Calculated properties

Crystal	Symmetry	Case	Theory	Remark	⁹¹Zr nuclear quadrupole coupling constant (NQCC) [MHz]
m-zirconia	-	pair made of a Si dopant on a Zr site and a Sr dopant on a Zr site, charge -1, spin 1/2, about C1 symmetry, nucleus: Zr with 7 O at 2.07 to 2.28 Å, 2.17 Å from the atom with the most spin	DD-PBE0 on HSE06 geometries	this charge is never the stable one; the sign means little, as η is near 1	11.8
HfZrO4	Pc	Si on Hf's site next to W on Hf's site, polar orthorhombic phase, Hf and Zr in alternate (001) planes, charge 0, spin 1, about C1 symmetry, nucleus: Zr with 7 O at 2.11 to 2.30 Å, 3.36 Å from the atom with the most spin	DD-PBE0 on HSE06 geometries	not checked against measurements	-40.9